When Ru/Rh(111) (single Ru adatom, 0.25 ML C) is calculated with RPBE (remark: the same calculation in r2SCAN+rVV10 missed its lab check on metal adatoms; the adatom is metastable, as it's lower once it enters or rearranges the surface; the added element's arrangement is assumed), the adsorption energy from the free atom (negative if bound) is -6.554 eV.
We ran r²SCAN+rVV10 on N_1 on Cu(111) (remark: not checked against measurements) and found that its adsorption energy from the free atom (negative if bound) is -3.424 eV.